* rhombohedral samarium oxyfluoride (0001), 12.8 Å thick layer: r²SCAN (remark: doubtful: the cells may be in different spin or electronic states, so their differences needn't come from the stated change) N(E) within ~0.2 eV of E_F 0.908 states/eV per atom
* monoclinic MgScZn3 [No. 11], neutral scandium interstitial (Sc_i), 40-atom simulation cell, with respect to the elemental phases: PBEsol E_f 1.56 eV
* monoclinic BaCoTe2O8 (100) [No. 12], 12.7 Å thick layer: HSE06 calculated E_gap 2.01 eV
* triclinic CrGe2F6 [No. 2]: HSE06 (remark: doubtful: it includes the strain energy of another functional's geometry) heat of formation -2.34 eV/atom
* cubic MnRuNiAl [No. 216], cobalt replacing ruthenium (Co_Ru), 1-in-8 replacement: MACE-MPA-0 (machine-learned potential) substitutional energy 0.01 eV
* NiAs-type aluminum phosphide, selenium replacing phosphorus (Se_P), 1-in-18 replacement: r²SCAN (remark: doubtful) N(E) within ~0.4 eV of E_F 0.059 states/eV per atom
* monoclinic ordered Cd0.8Zn0.2S0.6Se0.4 (010) [No. 8], 6.2 Å thick layer: HSE03 E_vac − E_CBM 3.77 eV
* tetragonal PdGa4Al [No. 140]: rVV10 heat of formation -0.23 eV/atom
* tetragonal ThNAt [No. 129], neutral nitrogen-site vacancy (V_N), 24-atom simulation cell, with respect to the elemental phases: rVV10 E_f 4.74 eV
* TiMoCo6 [P4/mmm], neutral Ti-on-Co antisite (next to 8 Co and 4 Ti), 32-atom cell, from the pure elements: HSE06 (remark: doubtful: it includes the strain energy of another functional's geometry) E_f -0.18 eV
* tetragonal Ag4Sn (101) [No. 87], 10.6 Å thick layer: r²SCAN (remark: doubtful) WF 4.09 eV
* Pt5GaP [P4/mmm]: r²SCAN+SOC N(E) within ~0.4 eV of E_F 0.212 states/eV per atom
* chalcopyrite cadmium tin phosphide [No. 122], rhenium replacing cadmium (Re_Cd), 1-in-10 replacement: PBEsol (remark: doubtful: the moment doesn't fit the electron count, so bands are partly filled on this k-mesh) total magnetization of the cell 0.662 μ_B, largest local spin magnetic moment μ_spin 0.143 μ_B
* Cu2Al [Cmcm], (001) surface, 4.2 Å film: WC (remark: doubtful: it includes the strain energy of another functional's geometry) surface energy per unit area 1.60 J m-2
* HfAuAl [P-6m2], neutral Al vacancy, 36-atom cell, from the pure elements: WC (remark: doubtful: it includes the strain energy of another functional's geometry) E_f 2.65 eV
* monoclinic CdZnSiO4 [No. 8], neutral oxygen-site vacancy (V_O) (site 2 of 6), calculated in a cell of 28 atoms: HSE06 calculated largest energy gap near the Fermi level 2.377 eV, calculated E_gap (HOMO-LUMO) 2.377 eV
* L12 MnPt3 [Pm-3m], Al substituting for Pt, 1 in 24: HSE06 (remark: doubtful) total magnetization of the cell 38.26 μ_B
* rhombohedral Pd2Sn4Sb (0001) [No. 166], 9.5 Å thick layer: OFR2 (remark: doubtful: it includes the strain energy of another functional's geometry) surface energy per unit area 0.70 J m-2
* orthorhombic Nb3V3C4 [No. 38]: LAK V/N 11.1 Å³/atom
* trigonal CoCu2Al3 [No. 156]: HSE06 magnetic moment per atom 0.27 μ_B/atom
* rhombohedral Pb4CdS3Se2 (11-20) [No. 160], 8.3 Å thick layer: LDA calculated E_gap 1.32 eV
* La2Au6Al [P-3m1], (11-20) surface, 6.3 Å film: SevenNet-l3i5 (machine-learned potential) surface energy per unit area 0.69 J m-2
* tetragonal Ti4NbN4 [No. 87], neutral titanium antisite on the niobium site (Ti_Nb), calculated in a cell of 36 atoms: PBEsol N(E) within ~0.4 eV of E_F 0.458 states/eV per atom
* tetragonal RuRh2Co (110) [No. 123], 7.5 Å thick layer: r²SCAN magnetic moment per atom 0.86 μ_B/atom
* rhombohedral Ru6Pt [No. 166]: SevenNet-l3i5 (machine-learned potential) V/N 14.2 Å³/atom
* tetragonal AgFeRh4AlGa [No. 119]: PBEsol compression modulus 209 GPa
* monoclinic ordered Ba0.5Ca0.5Mn2Bi2 [No. 6]: r²SCAN (remark: not the ground state) heat of formation -0.36 eV/atom
* tetragonal TiTa (100) [No. 129], 4.9 Å thick layer: HSE06 calculated E_gap 0.00 eV
* tetragonal VPd6Sb [No. 123], neutral antimony antisite on the vanadium site (Sb_V), 32-atom simulation cell, with respect to the elemental phases: r²SCAN+D3(BJ)-ATM (remark: doubtful: it includes the strain energy of another functional's geometry) E_f -0.45 eV
* monoclinic ScZr2Au6 (010) [No. 12], 7.7 Å thick layer: HISS calculated E_gap 0.00 eV
* monoclinic CrIrNi [No. 11]: r²SCAN separation of the closest pair of atoms 2.499 Å
* orthorhombic Sr2Au3Bi [No. 69], neutral bismuth-site vacancy (V_Bi), 36-atom simulation cell, with respect to the elemental phases: PET-OMAD-S (machine-learned potential) E_f 1.26 eV